Simulation summary

With PBEsol ΔSCF on r2SCAN+rVV10 geometries, we obtain for a Cl atom (bonded to Al of the surface; accepting 2 H bonds from O) of reacted SiH2Cl2 (split into ClH2Si (on O) and Cl (on Al)) on (1-102) face of alpha-phase Al2O3, hydroxylated to 4.1 terminally bound and 4.1 bridge-bonded OH per nm² (0.82 nm⁻² coverage) (remark: not checked against measurements; other products may be lower) a Cl 2p3/2 XPS chemical shift referenced to the Cl atom bonded to Si in the free SiH2Cl2 molecule of -2.55 eV. With DFT (r2SCAN), we obtain for Cd diffusion by exchange with a vacancy in NiAl intermetallic (Pm-3m) (occupying the Ni lattice site, associated with a missing Ni atom) (remark: not checked against measurements) an impurity–vacancy binding energy (positive if attractive) of 0.12 eV. With harmonic transition-state theory on RPBE//rev-vdW-DF2, we obtain for the reaction RuCl2(CO)3* → RuCl(CO)3* + Cl* on Ru(0001) precovered with 3.9 CH3 per nm² (1.02 nm² cell) (remark: it may split as it lands; may be too fast, as any rise to the separated fragments isn't counted) a log₁₀ of the forward rate constant k_f (s⁻¹) at 200 °C of 10.4, a log₁₀ of the forward rate constant k_f (s⁻¹) at 300 °C of 10.7 and a log₁₀ of the forward rate constant k_f (s⁻¹) at 400 °C of 10.9. Calculations on the reactant complex of the gas-phase protolysis MoH2Cp2 + HBr → MoHCp2Br + H2 (calculated as a singlet) with ωB97M-V//ωB97X-D3(BJ) (remark: not checked against measurements) yield an enthalpy change from the free reactants at 298 K of -32.4 kJ/mol. Calculations on InAlP2 (P-4m2) with Se replacing 1.56% of the P atoms, i.e. 3.4×10²⁰ Se atoms per cm³ (ordered alloy, periodically repeated neutral dopants, lattice constants fixed at the undoped r2SCAN values, no SOC) with LAK on r2SCAN geometries (remark: not checked against measurements) yield a doping-induced energy shift of the bottom level of the split CB edge manifold of -0.089 eV, a lowest-sublevel spectral weight of the split conduction band minimum (CBM) of 43 %, a doping-induced shift of the second-lowest level of the split conduction band edge of 0.009 eV and a spectral weight (split conduction band edge, 2nd-lowest level) of 50 %. Calculations on a Zn atom (neighbours O at 1.89, 1.97, 1.98 and 2.00 Å; nearest metal Zn at 2.66 Å) in amorphous In-Ga-Zn oxide (In:Ga:Zn = 1:2:1) (defect-free, quenched sample 7) with r2SCAN ΔSCF (remark: not checked against measurements; a learned potential made the glass) yield a Zn 2p binding energy relative to the average for zinc in the defect-free film of 0.15 eV. With r2SCAN+rVV10, we obtain for the reaction OH* + tBuOH → OtBu* + H2O (surface group's replacement) on hydroxylated bixbyite In2O3(111) surface with a bridging OH density of 3.4 nm⁻² (1.78 nm² simulation cell) (remark: the product isn't quite the equation's) a d_In-O (new bond, final state) of 2.26 Å. With LAK ΔSCF on r2SCAN geometries, we obtain for a Zn atom (neighbours O at 1.91, 1.99 and 2.06 Å; H at 1.63 Å; nearest metal Zn at 2.71 Å; 1.63 Å from the defect) at an O vacancy holding one H (charge -1; as H on metal; the missing O was bonded to 3 In and 1 Zn; nearest metals Zn at 2.1 Å, In at 2.3 Å, In at 2.5 Å, In at 2.5 Å and In at 2.8 Å) in low-density non-crystalline InGaZnO4 (mass density 5.53 g/cm³) (remark: not checked against measurements; a learned potential made the glass; it may ionize in a larger cell; metals trap two of the electrons, and in HSE06 such forms are almost never as stable as charge +1; without the cell's charged background, about 0.2 eV higher per unit of positive charge) a Zn 2p binding energy relative to the average for zinc in the defect-free film of 0.27 eV. Calculations on N interstitial near the SiO2/Si3N4 interface (1.2 Å inside a-SiO2 from interface 1, coordinated by 1 N (q = +3) or 3 Si (q = -3)) with hybrid DFT (HSE06) (remark: one site in one model; the defect moves or rebonds away from this site; its depth differs with its charge; this method missed its lab check) yield a defect level (+1/0) above E_V of a-Si3N4 of 0.65 eV, an E_C − E_t (+1/0, a-Si3N4) of 3.79 eV, a defect level (+1/0) above E_V of a-SiO2 of 3.06 eV, an E_C − E_t (+1/0, a-SiO2) of 4.41 eV, a defect level (0/-1) above E_V of a-Si3N4 of 1.49 eV and an E_C − E_t (0/-1, a-Si3N4) of 2.95 eV. Calculations on the reaction Zr(MeCp)2* → Zr(cyclo[C(CH3)CHCCHCH])(MeCp)* + H* on Al-terminated D023-ZrAl3(110) with optB88-vdW//rev-vdW-DF2 (remark: the same calculation in rev-vdW-DF2 missed its lab check; the barrier may be too low, as DFT didn't follow the whole path) yield a transition-state energy relative to the adsorbed reactant of 0.76 eV. Calculations on a complex of a native N interstitial and a native N interstitial in 2H-AlN (charge +1, spin 1/2, about C1 symmetry, nucleus: Al with 4 N at 1.85 to 1.88 Å, 2.91 Å from the atom with the most spin) with PBEsol on HSE06 geometries yield a ²⁷Al C_Q of -4.11 MHz and a net spin within the atom's Voronoi cell of 0.011 electrons. Calculations on gaseous AlCp (name: (cyclopentadienyl)aluminium) with binary-encounter-Bethe (BEB) theory on G0W0 levels//ωB97X-D3(BJ) (remark: this method missed its lab check) yield a maximum total electron-impact ionization cross section of 15.6 Å². Calculations on a complex of a Mg substitutional on Si and a C substitutional on Si in beta-Si3N4 (charge -1, spin 1/2, about C1 symmetry, nucleus: Mg with 4 N at 1.94 to 2.02 Å, part of the defect, 3.24 Å from the atom with the most spin) with hybrid DFT (HSE06) (remark: the isotropic part lacks core polarization) yield an A_iso(²⁵Mg) of 1.21 MHz and a b(²⁵Mg) = (A∥ − a)/2 of -0.11 MHz. With DFT (r2SCAN), we obtain for cubic BN (F-43m) with C on 6.25% of the N sites (5.3×10²¹ cm⁻³) (periodic array of neutral dopants, at the undoped r2SCAN lattice, no spin-orbit coupling) (remark: the same calculation in HSE06 missed its lab check) a m_opt (pristine host, rigid-band model, equal hole density) of 0.758 mₑ and an unscreened Drude plasma frequency of the pure host with equivalent rigid-band hole doping of 3.11 eV. Calculations on the band of the bend of OH bonded to Hf and La (mixed with the bend of OH bonded to three La; one mode per cell) at the reacting site after the step O-H* + O-HfCl3* → (O)2HfCl2* + HCl (earlier: HfCl4 binds at O-H and loses Cl as HCl) on hydroxylated hexagonal La2O3(0001) at a coverage of 10.0 OH per nm² (slab model with a cell area of 1.2 nm²) with r2SCAN+rVV10 (remark: one of several forms of this termination; the product may have lower forms) yield a fraction of the band's vibrational character from the assigned motion of 64 %. Calculations on the surface step Ta(N(CH3)2)4(NH3)* → Ta(N(CH3)2)4(NH2)* + H* on the N-terminated ε-TaN(10-11) surface with harmonic transition-state theory on optB88-vdW//rev-vdW-DF2 (remark: the same calculation in rev-vdW-DF2 missed its lab check on barriers) yield a log₁₀ of the forward rate constant k_f (s⁻¹) at 200 °C of 9.4, a log₁₀ of the forward rate constant k_f (s⁻¹) at 300 °C of 10.1, a log₁₀ of the forward rate constant k_f (s⁻¹) at 400 °C of 10.5 and a log10 of the reverse reaction rate per site in s⁻¹ at unit coverages and 300 °C of -6.0. With DFT (r2SCAN), we obtain for an O atom (bonded to 2 In and 2 Zn; 3.57 Å from the defect) at an O vacancy (charge 0; the missing O was bonded to 1 In and 3 Zn; nearest metals In at 2.1 Å, Zn at 2.2 Å, Zn at 2.5 Å, Zn at 2.7 Å and Zn at 3.1 Å) in a-InZnO (In:Zn = 1:5) (remark: such values missed their lab check; a learned potential made the glass; it may ionize in a larger cell) a ¹⁷O quadrupolar coupling constant C_Q of 2.59 MHz and a quadrupolar asymmetry of 0.28. With ωB97M-V/C-PCM//B3LYP-D4, we obtain for H3O⁺-mediated Si–N hydrolysis in the SiN_x cluster model Si(NH2)2(OH)-NHSiH3 in aqueous acid (explicit solvation by 4 further H2O, 1 mol/L etchant, second pathway other than the lowest identified, proceeding associatively) (remark: this method missed its lab check; ωB97M-V's Si-N barriers are far below those from measured etch rates) a Gibbs free energy barrier at 25 °C (largest rise from the reactants or any preceding minimum) of 86.7 kJ/mol. With r2SCAN with half a core hole, we obtain for an O atom (neighbours Zn at 1.97 Å (which has 4 O), Zn at 1.99 Å (4 O), Ga at 2.06 Å (5 O), Zn at 2.11 Å (5 O); 2.62 Å from the defect) at an O vacancy (charge +2; the missing O was bonded to 4 Zn; nearest metals Zn at 2.2 Å, Zn at 2.6 Å, Zn at 3.0 Å, Ga at 3.1 Å and Zn at 3.2 Å) in amorphous Ga-Zn oxide (Ga:Zn = 1:2) (1 eV broadening, energy scale calibrated to ZnO's measured peak) (remark: such values missed their lab check; a learned potential made the glass) a photon energy at which the O K-edge absorption cross section first reaches 0.25 Mb of 531.99 eV, an O K-edge XAS intensity-weighted average energy (IWAE, 528–548 eV) of 538.70 eV, a photon energy of the 1st of 3 absorption maxima at the oxygen K edge of 534.3 eV, an O K-edge photoabsorption peak location (no. 2 of 3) of 538.4 eV and an O K-edge XAS peak energy E_peak (3rd of 3) of 544.1 eV. With hybrid DFT (HSE06), we obtain for a complex of a Zn substitutional on Sn and a Nb substitutional on Sn in rutile SnO2 (P42/mnm) (charge 0, spin 1/2, about Cs symmetry, nucleus: Nb with 6 O at 1.84 to 2.10 Å, part of the defect, 4.91 Å from the atom with the most spin) (remark: not checked against measurements) a C_Q(⁹³Nb) of -31.1 MHz and a η_EFG of 0.78. Calculations on gaseous TeH(OtBu) (name: (tert-butoxo)hydridotellurium) with PBE0-D3(BJ)//ωB97X-D3(BJ) (remark: not checked against measurements) yield an ionization energy without geometry relaxation of 8.20 eV, an electron affinity E(optimized neutral) − E(optimized anion) of 0.84 eV and a VDE (anion) of 1.89 eV. With DFT (r2SCAN), we obtain for an As vacancy with added F near the interface of Al2O3 on cation-terminated In0.5Ga0.5As(001) (4.9 Å into the In0.5Ga0.5As from interface 1, the upper cation-terminated (001) face of In0.5Ga0.5As against Al2O3) (remark: one site in one model; one charge is only metastable; includes a wider rearrangement of the stack; the same calculation in HSE06 missed its lab check) an E(+2/+1) − E_V, with E_V of In0.5Ga0.5As of 0.40 eV and an E(+1/0) − E_V, with E_V of In0.5Ga0.5As of -0.08 eV. With DD-PBE0 on HSE06 geometries, we obtain for a complex of interstitial H and a P-site vacancy in zinc-blende InP (charge +1, spin 1/2, about Cs symmetry, nucleus: H with 2 In at 2.03 Å, part of the defect, 3.34 Å from the atom with the most spin) (remark: this charge is never the stable one) a ¹H isotropic hyperfine coupling constant of 45.2 MHz, a ¹H anisotropic hyperfine constant b (A∥ = a + 2b) of 2.39 MHz and a net spin within the atom's Voronoi cell of 0.090 electrons. With HSE06 on r2SCAN geometries, we obtain for a Ga atom (bonded to 4 O; 2.42 Å from the defect) at an O vacancy (charge +2; the missing O was bonded to 2 Ga and 1 Zn; nearest metals Ga at 2.3 Å, Zn at 2.3 Å, Ga at 2.4 Å, Ga at 3.1 Å and Ga at 3.4 Å) in a-GaZnO (Ga:Zn = 2:1) (remark: such values missed their lab check; a learned potential made the glass) a quadrupole interaction constant C_Q of the ⁷¹Ga nucleus of 13.4 MHz. With HISS, we obtain for C-on-Ga substitution close to the Al2O3/GaN(0001) heterointerface (1.3 Å deep in GaN, interface 1, Ga-face (0001) GaN/Al2O3) (remark: one site in one model; a metastable level in HSE06; includes a wider rearrangement of the stack; the same calculation in HSE06 missed its lab check) an E(-1/-2) − E_V, with E_V of GaN of 3.40 eV and an E(-2/-3) − E_V, with E_V of GaN of 3.36 eV. With rev-vdW-DF2, we obtain for CH2OH adsorbed on Ir(211) precovered with 9.1 CO per nm² (1.09 nm² cell) (remark: the layer rearranges into a higher form than its reference, and a lower one may exist) a d_min(C–Ir), adsorbate C to surface Ir of 2.08 Å, a d_min(O–Ir), adsorbate O to surface Ir of 2.18 Å, a C–H bond distance in the adsorbate of 1.10 Å, a C–O bond distance in the adsorbate of 1.47 Å and an O–H bond distance in the adsorbate of 0.98 Å. Calculations on the reaction CH3* → CH2* + H* (decomposition of an adsorbed fragment; the group's H moves to a surface P atom that is three or more bonds from its site, and its C atom bonds to a surface Ga atom that is two bonds from its site) at two bonded surface atoms (Ga-CH3 and P-H) on (110) face of GaP, otherwise bare (computational cell spanning 1.25 nm^2) with r2SCAN+rVV10 (remark: its k-points omit Γ, so the gap may be too wide) yield an E_HOMO − E_vac of the slab before the reaction step of -5.62 eV and a lowest unoccupied energy level of the starting slab with respect to vacuum of -3.71 eV. Calculations on Ta diffusion by exchange with a vacancy in Ru2Al3 intermetallic (I4/mmm) (Al-site species + V_Al pair, chemical-potential range cut off by elemental precipitation or spontaneous vacancies, stability against other compounds not imposed) with DFT (r2SCAN) (remark: this method missed its lab check; a lower, disordered structure isn't counted; diffusion in real samples may be far faster) yield a diffusion activation energy at the equilibrium vacancy concentration under Ru-rich conditions of 3.47 eV and a diffusion activation energy at the equilibrium vacancy concentration under Al-rich conditions of 4.74 eV. Calculations on a Si atom (bonded to 4 Si at 2.43 to 2.51 Å; 1.8 Å from the defect's centre; 3.4 Å into the Si from the interface) at a Si vacancy with added H (charge 0; spin moment 1 μB; 3.0 Å into the Si from the interface) in a stack of SiO2 on Si(001) (model 3) with PBEsol ΔSCF on HSE06 geometries (remark: atoms' shifts narrowly missed their lab check; one small model of the interface; the mean of any spin-split line; atoms move off their sites; the frozen core made Si's shifts 12% too large in test molecules) yield a BE(Si 2p) − mean BE(Si 2p inside defect-free Si) of 0.17 eV. Calculations on a Ga atom (in C4H10Ga; bonded to 2 C, and to 2 O of the surface) of reacted GaEt3 (split into C4H10Ga (on O) and C2H5CuO (with CuO from the slab, with no bond to the surface)) on bare Cu2O(111) (coverage 0.81 per nm²) with HSE06 ΔSCF on r2SCAN+rVV10 geometries (remark: not checked against measurements; another termination may be more stable; the surface is metastable, as it has a lower form; includes a rearrangement of the slab; other products may be lower) yield a Ga 2p3/2 BE shift relative to Ga with 3 C neighbors in free GaEt3 molecules of -0.88 eV. Calculations on the reaction of adsorbed Hf(NH3)F2 to give adsorbed Hf(NH2)(HF)F on a slab of HfN(100) terminated by Hf/N with harmonic transition-state theory on rev-vdW-DF2 (remark: this method missed its lab check on barriers; the path's real top is probably higher; probably too high; only an estimate, as no saddle converged) yield a log₁₀ of the forward rate constant k_f (s⁻¹) at 200 °C of -12.6, a log₁₀ of the forward rate constant k_f (s⁻¹) at 300 °C of -7.9, a log₁₀ of the forward rate constant k_f (s⁻¹) at 400 °C of -4.6 and a log10 k_r (s⁻¹) for the reverse reaction at 300 °C of 4.8. Calculations on Sc-substituted polar orthorhombic HfO2 with Sc on 6.25% of cation sites and 1.56% of the O sites vacant to compensate it (Hf30Sc2O63 SQS (one configuration), (111) film strained biaxially by +3%, collective polarization reversal, o-t-o path) with HSE06 on r2SCAN+rVV10 geometries (remark: the tetragonal structure is distorted) yield a theoretical electronic band gap (at the transition state) of 5.5 eV.